Simulation summary

Ba4Ag2Ga (R-3m, no. 166) was studied in r2SCAN, where its site moments (Ga) equals 0.08 μB.
Sr2Ir2Zn (Immm) was studied in r2SCAN, where its site moments (Ir) equals 0.40 μB.
NaTlUF6 (P-31c, no. 163) was studied in r²SCAN+U, where its site moments (U) equals 1.66 μB.
Within r²SCAN+rVV10, RbAgNpS3 (Cmcm, no. 63) is found to have a site moments (Np) of 2.99 μB.
Within r2SCAN, Ag2MnInS4 (I-4) is found to have a site moments (Mn) of 3.87 μB and a site moments (S) of -0.06 μB.
CrAlSi (Fdd2) was studied in r2SCAN, where its site moments (Cr) equals 1.14 μB, its site moments (Al) equals -0.05 μB and its site moments (Si) equals -0.09 μB.
Within r²SCAN+rVV10, K4CeY3S8 (R-3m, no. 166) is found to have a site moments (Ce) of 0.99 μB.
Fr3TiCl6 (C2/c, no. 15) was studied in r²SCAN+U+rVV10, where its site moments (Ti) equals 0.84 μB.
NiCoFeO4 (Imma, no. 74) was studied in r²SCAN+U, where its site moments (Ni) equals -1.61 μB, its site moments (Co) equals 0.12 μB and its site moments (Fe) equals 3.71 μB.
Within r2SCAN, Ni4Pt (I4/m) is found to have a site moments (Ni) of 0.86 μB and a site moments (Pt) of 0.39 μB.
Within r2SCAN, MnNi2Pd (P4/mmm, no. 123) is found to have a site moments (Mn) of 3.79 μB, a site moments (Ni) of 0.78 μB and a site moments (Pd) of 0.29 μB.
NiRuIrPt (P4mm) was studied in r2SCAN, where its site moments (Ni) equals 0.66 μB, its site moments (Ru) equals -0.13 μB, its site moments (Ir) equals 0.13 μB and its site moments (Pt) equals 0.04 μB.
natrochalcite-type RbCu2H3Se2O10 was studied in r²SCAN+U, where its site moments (Cu) equals 0.75 μB.
Within r2SCAN, PuMn2 (R-3m, no. 166) is found to have a site moments (Pu) of 5.08 μB.
Ba3Sr3Zn2In (P-62m, no. 189) was studied in r2SCAN, where its site moments (Ba) equals 0.04 μB.
K4CuV5O15Cl (P4) was studied in r²SCAN+U, where its site moments (Cu) equals 0.75 μB.
Within r2SCAN, Fe2Co (C2/m, no. 12) is found to have a site moments (Co) of 1.99 μB.
Within r2SCAN, Sr2ZnPtO6 (I4/m) is found to have a site moments (Pt) of 0.59 μB.
Within r2SCAN, Np2ONS (P3m1, no. 156) is found to have a site moments (N) of -0.19 μB and a site moments (S) of -0.06 μB.
Zr3CoAl3Ge2 (P-62m, no. 189) was studied in r2SCAN, where its site moments (Zr) equals 0.08 μB and its site moments (Co) equals 1.02 μB.
UAmS3 (Pnma, no. 62) was studied in r2SCAN, where its site moments (U) equals 2.19 μB and its site moments (Am) equals 6.21 μB.
Within r2SCAN, Mn12Zn4CN3 (P4/mmm, no. 123) is found to have a site moments (C) of 0.23 μB.
Within r2SCAN, Ce2Rh2Ga (C2/c, no. 15) is found to have a site moments (Ce) of 0.75 μB and a site moments (Rh) of -0.06 μB.
RbAgMoCl6 (P312) was studied in r²SCAN+U+rVV10, where its site moments (Ag) equals -0.04 μB and its site moments (Mo) equals 1.55 μB.